crystal  case  theory  remark  Mo 3d5/2 binding energy (referenced to the Fermi level, calibrated to one measured line) [eV]  ΔEB(Mo 3d5/2) relative to the substrate line [eV]
bare Mo(110)  surface Mo atom (bonded to 10 Mo, and to I of the adsorbate; level with the adsorbate-free surface's top heavy atom; one of 8 alike) beside reacted TiI4 (split into I3Ti (on Mo) and I (on Mo)), coverage 0.89 per nm²  RPBE ΔSCF on r2SCAN+rVV10 geometries  its lab check passed, but had no case like this; other products may be lower  227.68  -0.22